* Co4Ni5In (space group P4/mmm): MACE-MPA-0 (machine-learned potential) elastic constant C44 112.5 GPa, Poisson's ratio (Hill average) 0.309, longitudinal speed of sound in a polycrystal 5.607 km/s, transverse speed of sound in a polycrystal 2.949 km/s, elastic Debye temperature 429.6 K
* anatase (O2Ti), -0.5% [100] uniaxial strain: MS0 median energy of the optical transitions 6.099 eV, energy relative to the unstrained cell 0.287 meV/atom, uniaxial stress, positive in tension -1.377 GPa
* Ir7Hg (space group Fm-3m), -0.5% biaxial strain in the (111) plane: DFT-PBEsol reflectance at 589 nm 76.24 %, refractive index at 589 nm 2.347, extinction coefficient at 589 nm 5.321, refractive index at 193 nm 1.193, extinction coefficient at 193 nm 1.833
* Br6Ca6O2S (space group P-31m, no. 162): HSE06+D3(BJ) calculated band gap 4.52 eV
* Zn3Se2Te (space group I-4m2), +3% uniaxial strain along [100]: PBE0-1/3 onset of strong absorption (10 per μm) 4.263 eV, reflectance at 589 nm 18.07 %, refractive index at 589 nm 2.479, extinction coefficient at 589 nm 0.000, refractive index at 193 nm 3.091, extinction coefficient at 193 nm 1.232
* Ni2CuSb (space group P4/mmm): DFT (LDA) calculated band gap 0.00 eV
* C2N2Se (space group Cmce): r2SCAN+D3(BJ) formation energy 0.67 eV/atom
* Co4IrNiTi2 (space group P4/mmm, no. 123), lattice parameters set to Ti2Co4IrPt values: r2SCAN-L density of states within about 0.2 eV of the Fermi level 0.977 states/eV per atom, spin polarisation near the Fermi level -75.59 %, largest spin moment on one atom 1.246 μB
* As6La5Sc (space group C2/m, no. 12): DFT (r2SCAN) density of states within about 0.4 eV of the Fermi level 0.100 states/eV per atom
* Rb2Na2Cu2SbP (space group Pm): DFT (r2SCAN) median energy of the optical transitions 3.504 eV
* SrTlO6I (space group P312), -1% uniaxial strain along [1-100]: hybrid DFT (HSE06) mean transverse strain 0.390 %
* CaWO4 (space group P2/c): DFT-PBEsol formation energy -2.70 eV/atom; vs experimental value: CaWO4 (I41/a): formation enthalpy -392.5 kcal/mol (298 K)
* HfS7SeSn3 (space group R3m, no. 160), (0001) biaxial strain, ε∥ = -2.4%, ε⊥ = 0: DFT-PBEsol hole mass (harmonic mean over directions) 0.726 m_e, energy relative to the unstrained cell 9.071 meV/atom, mean in-plane stress, positive in tension -2.646 GPa
* NbPt2 (space group Fd-3m, no. 227): hybrid DFT (HSE06) Poisson's ratio (Hill average) 0.307, longitudinal speed of sound in a polycrystal 5.098 km/s, transverse speed of sound in a polycrystal 2.691 km/s, elastic Debye temperature 353.2 K
* As3Ba2PRu4 (space group Amm2, no. 38): SevenNet-l3i5 (machine-learned potential) bulk modulus 73 GPa
* Ir7V (space group P-6m2, no. 187): TASK density of states within about 0.2 eV of the Fermi level 0.817 states/eV per atom
* In2NSc6 (space group Fm-3m, no. 225), (111) biaxial strain, ε∥ = +3%, ε⊥ = 0: DFT (r2SCAN) mean distance to the nearest neighbour 2.448 Å, shortest distance from Sc to its first shell of neighbours 2.228 Å, longest distance from Sc to its first shell of neighbours 2.228 Å
* Cl8KNaTl2 (space group I-4, no. 82), -1% [100] uniaxial strain: TASK calculated smallest direct gap 3.151 eV
* AsBrTe (space group P2_1/m, no. 11): RPA@r2SCAN formation energy -0.25 eV/atom
* Au2Co6In3Pd (space group P3m1, no. 156): DFT (r2SCAN) (remark: doubtful: it includes the strain energy of another functional's geometry) formation energy 0.14 eV/atom
* Al2Bi3O9Ru (space group P-3m1, no. 164): PBEsol+DMFT calculated band gap 0.55 eV
* AcFeH6Li (space group P3m1, no. 156), -0.5% [0001] uniaxial strain: DFT-PBEsol volume 9.6 Å³/atom
* RbBaCl3 (space group R-3): DFT (r2SCAN) mean electron effective mass 0.48 m_e
* Ag3Au2 (space group P2/m, no. 10): DFT (r2SCAN) density 13.70 g/cm³, mean distance to the nearest neighbour 2.888 Å, lattice constant a 7.109 Å, lattice constant b 2.915 Å, lattice constant c 8.735 Å, β of the conventional cell 106.0 °